Relaxed structures from a DFT study of Ta substituting for Al at the Σ3 (111)[1-10] symmetric tilt grain boundary in CsCl-type RuAl

They can include metastable forms and reference structures, such as a clean host or a free molecule. Learned potentials proposed many of the starting structures, and made any amorphous part.

A periodic cell (Al55Ru56Ta), relaxed in r2SCAN with the first 20 atoms held:
112
Lattice="8.4373 0 0 4.2186 7.3069 0 0 0 24.9677" pbc="T T T"
Al 4.219 1.218 0
Al 8.437 1.218 0
Al 6.328 4.871 0
Al 10.547 4.871 0
Ru 2.109 0 1.16
Ru 6.328 0 1.16
Ru 4.219 3.653 1.16
Ru 8.437 3.653 1.16
Al 2.109 2.436 1.958
Al 6.328 2.436 1.958
Al 4.219 6.089 1.958
Al 8.437 6.089 1.958
Al 2.109 2.436 23.01
Al 6.328 2.436 23.01
Al 4.219 6.089 23.01
Al 8.437 6.089 23.01
Ru 2.109 0 23.808
Ru 6.328 0 23.808
Ru 4.219 3.653 23.808
Ru 8.437 3.653 23.808
Ru 4.218 1.217 2.609
Ru 8.437 1.216 2.614
Ru 6.327 4.871 2.614
Ru 10.548 4.872 2.614
Al 4.219 3.653 3.749
Al 8.438 3.652 3.739
Al 6.327 7.304 3.749
Al 10.548 7.305 3.749
Ru 2.108 2.435 4.482
Ru 6.331 2.435 4.482
Ru 4.219 6.088 4.485
Ru 8.438 6.085 4.482
Al 4.219 1.217 5.306
Al 6.325 4.872 5.35
Al 10.551 4.872 5.35
Al 8.438 1.213 5.35
Ru 2.12 0.005 6.247
Ru 6.319 0.005 6.247
Ru 4.219 3.642 6.247
Ru 8.438 3.653 6.219
Al 2.101 2.441 7.097
Al 6.338 2.441 7.098
Al 4.22 6.091 7.104
Al 8.438 6.079 7.098
Ru 4.219 1.219 7.966
Ru 8.438 1.219 7.967
Ru 6.328 4.873 7.966
Ru 10.549 4.873 7.966
Al 8.438 3.656 8.713
Al 4.22 3.671 8.761
Al 6.315 7.3 8.76
Al 10.561 7.3 8.761
Ru 2.078 2.456 9.772
Ru 6.362 2.455 9.772
Ru 4.22 6.09 9.808
Ru 8.438 6.052 9.772
Ta 4.22 1.219 10.53
Al 8.439 1.216 10.519
Al 6.327 4.872 10.518
Al 10.55 4.873 10.518
Ru 8.439 3.653 11.344
Ru 4.22 3.69 11.373
Ru 6.298 7.289 11.371
Ru 10.579 7.289 11.372
Al 2.107 2.439 12.443
Al 6.331 2.44 12.443
Al 8.438 6.089 12.444
Al 4.22 6.092 12.493
Ru 2.11 0.002 13.698
Ru 6.328 0.002 13.698
Ru 4.218 3.656 13.698
Ru 8.437 3.655 13.677
Al 4.218 1.22 14.443
Al 8.437 1.217 14.457
Al 6.324 4.875 14.457
Al 10.549 4.875 14.457
Ru 2.106 2.441 15.095
Ru 6.331 2.441 15.095
Ru 4.218 6.092 15.121
Ru 8.437 6.088 15.096
Al 2.108 0.003 16.265
Al 6.328 0.003 16.265
Al 4.218 3.658 16.265
Al 8.437 3.657 16.257
Ru 4.218 1.221 16.978
Ru 8.437 1.223 16.987
Ru 6.33 4.873 16.988
Ru 10.544 4.873 16.988
Al 2.11 2.438 17.856
Al 6.327 2.437 17.856
Al 4.218 6.092 17.858
Al 8.437 6.092 17.856
Ru 2.11 0.002 18.74
Ru 6.327 0.001 18.741
Ru 4.218 3.654 18.74
Ru 8.437 3.655 18.738
Al 4.218 1.218 19.611
Al 8.437 1.218 19.616
Al 6.328 4.871 19.616
Al 10.546 4.871 19.616
Ru 2.109 2.435 20.484
Ru 6.328 2.435 20.484
Ru 4.218 6.088 20.484
Ru 8.437 6.089 20.484
Al 4.218 3.652 21.224
Al 8.437 3.652 21.223
Al 6.328 7.306 21.224
Al 10.546 7.306 21.224
Ru 4.218 1.217 22.356
Ru 8.437 1.217 22.357
Ru 6.328 4.871 22.357
Ru 10.546 4.871 22.357

A periodic cell (Al55Ru56Ta), relaxed in r2SCAN with the first 20 atoms held:
112
Lattice="8.4373 0 0 4.2186 7.3069 0 0 0 24.9677" pbc="T T T"
Al 4.219 1.218 0
Al 8.437 1.218 0
Al 6.328 4.871 0
Al 10.547 4.871 0
Ru 2.109 0 1.16
Ru 6.328 0 1.16
Ru 4.219 3.653 1.16
Ru 8.437 3.653 1.16
Al 2.109 2.436 1.958
Al 6.328 2.436 1.958
Al 4.219 6.089 1.958
Al 8.437 6.089 1.958
Al 2.109 2.436 23.01
Al 6.328 2.436 23.01
Al 4.219 6.089 23.01
Al 8.437 6.089 23.01
Ru 2.109 0 23.808
Ru 6.328 0 23.808
Ru 4.219 3.653 23.808
Ru 8.437 3.653 23.808
Ru 4.22 1.216 2.611
Ru 8.436 1.216 2.611
Ru 6.328 4.871 2.615
Ru 10.547 4.872 2.611
Al 4.22 3.653 3.744
Al 8.437 3.653 3.744
Al 6.328 7.305 3.744
Al 10.547 7.306 3.741
Ru 2.11 2.435 4.474
Ru 6.328 2.434 4.484
Ru 4.218 6.089 4.484
Ru 8.438 6.089 4.484
Al 4.217 1.219 5.346
Al 8.44 1.219 5.346
Al 6.329 4.871 5.348
Al 10.547 4.869 5.346
Ru 6.329 0.001 6.223
Ru 4.224 3.657 6.229
Ru 8.434 3.657 6.229
Ru 6.329 7.304 6.229
Al 2.11 2.438 7.063
Al 6.329 2.438 7.111
Al 4.22 6.091 7.111
Al 8.437 6.091 7.111
Ru 4.222 1.22 7.966
Ru 8.436 1.219 7.966
Ru 6.329 4.874 7.967
Ru 10.548 4.878 7.966
Al 6.329 0.005 8.717
Al 4.225 3.66 8.727
Al 8.433 3.66 8.726
Al 6.329 7.303 8.726
Ru 2.11 2.437 9.702
Ru 6.329 2.422 9.849
Ru 4.205 6.1 9.848
Ru 8.454 6.101 9.848
Al 4.191 1.237 10.511
Al 8.467 1.237 10.51
Al 10.548 4.84 10.511
Al 6.329 4.876 10.464
Ru 2.11 0.009 11.312
Ru 6.329 0.004 11.317
Ru 4.216 3.654 11.311
Ru 8.442 3.654 11.31
Ta 2.11 2.443 12.484
Al 6.328 2.449 12.484
Al 4.224 6.091 12.484
Al 8.431 6.09 12.483
Ru 2.108 0.009 13.658
Ru 6.327 0.003 13.652
Ru 4.214 3.655 13.657
Ru 8.44 3.655 13.656
Al 4.189 1.239 14.458
Al 8.465 1.239 14.457
Al 10.545 4.84 14.457
Al 6.327 4.875 14.504
Ru 6.327 2.423 15.12
Ru 4.202 6.102 15.119
Ru 8.451 6.102 15.119
Ru 2.108 2.438 15.267
Al 4.223 3.661 16.241
Al 8.431 3.661 16.241
Al 6.327 7.304 16.243
Al 6.327 0.005 16.251
Ru 4.22 1.22 17.002
Ru 8.434 1.22 17.002
Ru 6.327 4.874 17.001
Ru 10.546 4.879 17.001
Al 2.109 2.439 17.905
Al 6.327 2.438 17.857
Al 4.219 6.092 17.857
Al 8.436 6.092 17.857
Ru 6.327 0.001 18.745
Ru 4.222 3.657 18.739
Ru 8.432 3.657 18.738
Ru 6.327 7.304 18.739
Al 4.216 1.219 19.622
Al 8.438 1.219 19.622
Al 6.327 4.872 19.62
Al 10.546 4.869 19.621
Ru 2.108 2.435 20.494
Ru 6.327 2.434 20.484
Ru 4.217 6.089 20.484
Ru 8.438 6.089 20.484
Al 4.219 3.653 21.224
Al 8.435 3.653 21.224
Al 6.328 7.305 21.224
Al 10.546 7.306 21.227
Ru 4.219 1.216 22.357
Ru 8.436 1.216 22.357
Ru 6.328 4.871 22.353
Ru 10.546 4.872 22.357

A slab (Al55Ru56Ta, net moment 7.9 μB), relaxed in r2SCAN with the first 20 atoms held:
112
Lattice="8.4373 0 0 4.2186 7.3069 0 0 0 36.33" pbc="T T F"
Al 2.105 2.441 15.773
Al 6.323 2.441 15.773
Al 4.214 6.095 15.773
Al 8.433 6.095 15.773
Ru 2.105 0.006 16.574
Ru 6.323 0.006 16.574
Ru 4.214 3.659 16.574
Ru 8.433 3.659 16.574
Al 4.214 1.224 17.731
Al 8.433 1.224 17.731
Al 6.323 4.877 17.731
Al 10.542 4.877 17.731
Ru 2.105 0.006 18.892
Ru 6.323 0.006 18.892
Ru 4.214 3.659 18.892
Ru 8.433 3.659 18.892
Al 2.105 2.441 19.678
Al 6.323 2.441 19.678
Al 4.214 6.095 19.678
Al 8.433 6.095 19.678
Ru 2.111 0.001 6.336
Ru 6.335 0.048 6.491
Ru 8.394 3.625 6.488
Ru 4.229 3.651 6.503
Al 10.519 4.885 7.133
Al 4.164 1.188 7.165
Al 8.502 1.184 7.163
Al 6.329 4.939 7.166
Ru 6.331 2.438 7.849
Ru 2.112 2.514 7.928
Ru 4.151 6.051 7.926
Ru 8.486 6.066 7.942
Ta 2.104 0.005 8.865
Al 4.212 3.66 8.975
Al 8.442 3.667 8.965
Al 10.539 7.303 8.967
Ru 8.413 1.235 9.747
Ru 10.544 4.876 9.749
Ru 4.234 1.235 9.752
Ru 6.324 4.854 9.752
Al 6.325 2.441 10.627
Al 2.104 2.45 10.617
Al 4.206 6.091 10.618
Al 8.442 6.09 10.62
Ru 2.104 0.006 11.494
Ru 6.324 0.01 11.475
Ru 4.218 3.657 11.477
Ru 8.43 3.657 11.474
Al 4.215 1.223 12.385
Al 8.432 1.224 12.383
Al 6.324 4.877 12.385
Al 10.542 4.877 12.382
Ru 2.105 2.439 13.236
Ru 6.324 2.441 13.243
Ru 4.217 6.096 13.237
Ru 8.43 6.096 13.237
Al 2.105 0.006 13.993
Al 6.324 0.002 13.976
Al 4.212 3.661 13.977
Al 8.436 3.66 13.976
Ru 4.215 1.224 15.111
Ru 8.431 1.225 15.111
Ru 6.324 4.876 15.112
Ru 10.542 4.877 15.115
Ru 4.214 1.224 20.354
Ru 8.432 1.224 20.354
Ru 6.324 4.877 20.354
Ru 10.542 4.877 20.354
Al 2.105 0.005 21.483
Al 6.323 0.005 21.484
Al 4.214 3.659 21.484
Al 8.433 3.659 21.484
Ru 2.105 2.441 22.214
Ru 6.323 2.441 22.214
Ru 4.214 6.095 22.214
Ru 8.433 6.095 22.214
Al 4.214 1.223 23.08
Al 8.433 1.223 23.08
Al 6.323 4.877 23.08
Al 10.542 4.877 23.08
Ru 2.105 0.006 23.98
Ru 6.323 0.005 23.98
Ru 4.214 3.659 23.98
Ru 8.433 3.659 23.98
Al 2.105 2.441 24.809
Al 6.323 2.441 24.809
Al 4.214 6.094 24.809
Al 8.433 6.094 24.809
Ru 4.214 1.222 25.696
Ru 8.433 1.222 25.696
Ru 6.323 4.876 25.696
Ru 10.542 4.876 25.696
Al 2.105 0.004 26.571
Al 6.323 0.004 26.571
Al 4.214 3.658 26.571
Al 8.433 3.658 26.571
Ru 2.105 2.439 27.387
Ru 6.323 2.439 27.387
Ru 4.214 6.093 27.387
Ru 8.433 6.093 27.387
Al 4.214 1.222 28.25
Al 8.433 1.222 28.25
Al 6.323 4.875 28.25
Al 10.542 4.875 28.25
Ru 2.105 0.004 29.177
Ru 6.323 0.004 29.177
Ru 4.214 3.657 29.177
Ru 8.433 3.657 29.177
Al 2.105 2.438 29.837
Al 6.323 2.438 29.837
Al 4.214 6.091 29.837
Al 8.433 6.091 29.837

A slab (Al55Ru56Ta, net moment 6.1 μB), relaxed in r2SCAN with the first 20 atoms held:
112
Lattice="8.4373 0 0 4.2186 7.3069 0 0 0 36.33" pbc="T T F"
Al 2.105 2.441 15.773
Al 6.323 2.441 15.773
Al 4.214 6.095 15.773
Al 8.433 6.095 15.773
Ru 2.105 0.006 16.574
Ru 6.323 0.006 16.574
Ru 4.214 3.659 16.574
Ru 8.433 3.659 16.574
Al 4.214 1.224 17.731
Al 8.433 1.224 17.731
Al 6.323 4.877 17.731
Al 10.542 4.877 17.731
Ru 2.105 0.006 18.892
Ru 6.323 0.006 18.892
Ru 4.214 3.659 18.892
Ru 8.433 3.659 18.892
Al 2.105 2.441 19.678
Al 6.323 2.441 19.678
Al 4.214 6.095 19.678
Al 8.433 6.095 19.678
Ru 4.237 3.671 6.392
Ru 8.411 3.671 6.391
Ru 6.324 7.292 6.391
Ru 6.324 0.006 6.578
Al 4.142 1.266 7.219
Al 8.506 1.267 7.219
Al 10.542 4.794 7.218
Ta 6.324 4.879 7.196
Ru 6.324 2.366 7.935
Ru 4.148 6.135 7.936
Ru 8.5 6.135 7.936
Ru 2.106 2.442 8.03
Al 2.106 0.026 8.916
Al 4.199 3.652 8.915
Al 8.45 3.652 8.915
Al 6.324 0.008 9.041
Ru 6.324 4.878 9.738
Ru 4.213 1.227 9.778
Ru 8.435 1.227 9.778
Ru 10.543 4.876 9.777
Al 2.105 2.443 10.638
Al 6.324 2.434 10.623
Al 4.208 6.1 10.623
Al 8.44 6.1 10.623
Ru 6.324 0.006 11.509
Ru 4.227 3.667 11.461
Ru 8.421 3.667 11.461
Ru 6.324 7.299 11.461
Al 4.209 1.228 12.388
Al 8.439 1.228 12.388
Al 6.324 4.878 12.409
Al 10.543 4.871 12.388
Ru 2.105 2.442 13.241
Ru 6.324 2.441 13.242
Ru 4.213 6.097 13.242
Ru 8.435 6.097 13.242
Al 2.105 0.006 13.972
Al 6.324 0.007 13.995
Al 4.215 3.66 13.972
Al 8.433 3.66 13.972
Ru 4.212 1.226 15.108
Ru 8.435 1.226 15.109
Ru 6.324 4.878 15.112
Ru 10.542 4.876 15.109
Ru 4.214 1.224 20.355
Ru 8.433 1.224 20.355
Ru 6.324 4.877 20.355
Ru 10.542 4.877 20.355
Al 2.105 0.005 21.484
Al 6.323 0.005 21.483
Al 4.214 3.659 21.484
Al 8.433 3.659 21.484
Ru 2.105 2.441 22.214
Ru 6.323 2.441 22.214
Ru 4.214 6.095 22.214
Ru 8.433 6.095 22.214
Al 4.214 1.224 23.081
Al 8.433 1.224 23.081
Al 6.323 4.877 23.08
Al 10.542 4.877 23.081
Ru 2.105 0.006 23.98
Ru 6.323 0.006 23.98
Ru 4.214 3.659 23.98
Ru 8.433 3.659 23.981
Al 2.105 2.441 24.809
Al 6.323 2.441 24.809
Al 4.214 6.094 24.809
Al 8.433 6.094 24.809
Ru 4.214 1.222 25.696
Ru 8.433 1.222 25.696
Ru 6.323 4.876 25.696
Ru 10.542 4.876 25.696
Al 2.105 0.004 26.571
Al 6.323 0.004 26.571
Al 4.214 3.658 26.571
Al 8.433 3.658 26.571
Ru 2.105 2.439 27.387
Ru 6.323 2.439 27.387
Ru 4.214 6.093 27.387
Ru 8.433 6.093 27.387
Al 4.214 1.222 28.251
Al 8.433 1.222 28.251
Al 6.323 4.876 28.251
Al 10.542 4.876 28.251
Ru 2.105 0.004 29.178
Ru 6.323 0.004 29.178
Ru 4.214 3.658 29.178
Ru 8.433 3.658 29.178
Al 2.105 2.438 29.837
Al 6.323 2.438 29.837
Al 4.214 6.091 29.837
Al 8.433 6.092 29.837

A slab (Al55Ru56Ta, net moment 9 μB), relaxed in r2SCAN with the first 20 atoms held:
112
Lattice="8.4373 0 0 4.2186 7.3069 0 0 0 36.33" pbc="T T F"
Al 2.105 2.441 15.773
Al 6.323 2.441 15.773
Al 4.214 6.095 15.773
Al 8.433 6.095 15.773
Ru 2.105 0.006 16.574
Ru 6.323 0.006 16.574
Ru 4.214 3.659 16.574
Ru 8.433 3.659 16.574
Al 4.214 1.224 17.731
Al 8.433 1.224 17.731
Al 6.323 4.877 17.731
Al 10.542 4.877 17.731
Ru 2.105 0.006 18.892
Ru 6.323 0.006 18.892
Ru 4.214 3.659 18.892
Ru 8.433 3.659 18.892
Al 2.105 2.441 19.678
Al 6.323 2.441 19.678
Al 4.214 6.095 19.678
Al 8.433 6.095 19.678
Ru 4.048 3.619 6.49
Ru 8.267 3.62 6.49
Ru 6.489 7.273 6.49
Ru 10.709 7.273 6.49
Al 4.371 1.215 7.216
Al 8.589 1.215 7.217
Al 6.167 4.869 7.217
Al 10.385 4.869 7.216
Ru 2.21 2.452 7.919
Ru 6.428 2.452 7.919
Ru 4.109 6.106 7.919
Ru 8.328 6.105 7.919
Al 2.059 0.01 8.976
Al 6.278 0.01 8.976
Al 4.26 3.664 8.977
Al 8.478 3.664 8.976
Ru 4.206 1.226 9.763
Ru 8.425 1.226 9.763
Ru 6.332 4.88 9.763
Ru 10.55 4.879 9.763
Al 2.102 2.443 10.619
Al 6.321 2.443 10.619
Al 4.217 6.096 10.619
Al 8.436 6.096 10.619
Ru 2.104 0.005 11.483
Ru 6.322 0.005 11.483
Ru 4.215 3.659 11.483
Ru 8.434 3.658 11.483
Al 4.215 1.224 12.383
Al 8.434 1.224 12.384
Al 6.322 4.877 12.384
Al 10.541 4.877 12.383
Ru 2.107 2.441 13.242
Ru 6.325 2.441 13.242
Ru 4.212 6.095 13.242
Ru 8.431 6.095 13.242
Al 2.103 0.006 13.98
Al 6.322 0.006 13.98
Al 4.216 3.659 13.98
Al 8.434 3.659 13.98
Ru 4.213 1.224 15.11
Ru 8.432 1.224 15.111
Ru 6.324 4.877 15.111
Ru 10.543 4.877 15.111
Ru 4.214 1.223 20.352
Ru 8.433 1.224 20.352
Ru 6.324 4.877 20.352
Ru 10.541 4.877 20.352
Al 2.104 0.004 21.485
Al 6.324 0.004 21.485
Al 4.214 3.658 21.485
Al 8.433 3.658 21.483
Ru 2.102 2.442 22.214
Ru 6.326 2.442 22.214
Ru 4.214 6.094 22.206
Ru 8.433 6.092 22.214
Al 4.214 1.224 23.061
Al 8.433 1.22 23.088
Al 6.321 4.878 23.087
Al 10.544 4.878 23.087
Ru 2.113 0.009 23.985
Ru 6.315 0.009 23.985
Ru 4.214 3.65 23.985
Ru 8.432 3.658 23.978
Al 2.101 2.442 24.813
Al 6.327 2.442 24.813
Al 4.214 6.095 24.781
Al 8.432 6.09 24.814
Ru 4.214 1.223 25.708
Ru 8.432 1.22 25.711
Ru 6.32 4.877 25.71
Ru 10.545 4.877 25.71
Al 8.432 3.659 26.544
Al 2.102 0.003 26.568
Al 6.325 0.003 26.568
Al 4.214 3.66 26.568
Ru 2.078 2.455 27.408
Ru 6.35 2.455 27.408
Ru 4.214 6.093 27.366
Ru 8.432 6.063 27.408
Ta 4.214 1.222 28.325
Al 8.432 1.224 28.267
Al 6.324 4.875 28.265
Al 10.541 4.875 28.265
Ru 4.214 3.697 29.183
Ru 8.432 3.659 29.193
Ru 6.288 7.291 29.183
Ru 10.576 7.291 29.183
Al 2.114 2.434 29.905
Al 6.313 2.434 29.905
Al 4.214 6.092 29.858
Al 8.432 6.106 29.905
